DFT results

With BEEF-vdW, we obtain for the Co-Pd compound Co₃Pd₂ [P3̄m1] (remark: doubtful: it includes the strain energy of another functional's geometry) an E_f of 0.11 eV per atom.
With B1WC, we obtain for VLuAsO [Pmma] a max. atomic spin moment ms of 2.400 Bohr magnetons.
Calculations on PtSn4-type Sn₄Ir (ε_[001] = +1%, uniaxial) with r²SCAN yield a longest Ir–X distance (X = first-shell neighbor) of 2.774 angstrom and a mean ε_trans of -0.230 %.
Calculations on ordered CGe₀.₅Si₀.₅ [R3m] (ε_biax = -2% in the (0001) plane) with rev-vdW-DF2 yield a density of states within about 0.2 eV of the Fermi energy of 0.219 states/eV per atom, an elastic strain energy of 12.69 meV per atom and a ⟨σ∥⟩ (tension positive) of -8.538 GPa.